Simulation summary

crystal; system; method; remark; result
clean TiN(100); "reaction [C4H9S]* + W(CO)6 → [C4H9S]W(CO)5* + CO at a full inhibitor layer of butanethiol (bound by BuSH → C4H9S* + ½ H2; 5.6 per nm²), less one molecule per cell,, in-plane cell area 1.78 nm²"; r2SCAN+rVV10; "an unconfirmed saddle; the reference layer relaxed to a lower form"; "length of the reacting W–S bond in the transition-state structure 3.10 Å; length of the reacting W–C bond in the transition-state structure 2.64 Å"
the reaction Al(C2H5)2(Cp)* → Al(C2H5)2* + (Cp)* on Al/Rh-terminated RhAl(110); -; harmonic transition-state theory on r2SCAN+rVV10//rev-vdW-DF2; the same calculation in rev-vdW-DF2 missed its lab check on barriers; "log10 of the rate constant of the forward reaction in s⁻¹ at 200 °C 6.8; log10 of the rate constant of the forward reaction in s⁻¹ at 300 °C 8.1; log10 of the rate constant of the forward reaction in s⁻¹ at 400 °C 9.1; log10 of the reverse reaction rate per site in s⁻¹ at unit coverages and 300 °C 8.0; log10 of the reactive sticking probability at 300 °C 0.0"